A (10-10) slab of anti-NiAs-type niobium(III) nitride (t_film = 5.1 Å) was studied in DFT-r2SCAN, where its surface energy equals 2.3 J/m².